First-principles data

orthorhombic Ag3Al5 (Amm2) / AM05 / density of states N(E) averaged over approximately EF ± 0.2 eV 0.334 states/eV per atom
Pb2ZrTaO6 (R3m) / rSCAN / density of states N(E) averaged over approximately EF ± 0.2 eV 0.433 states/eV per atom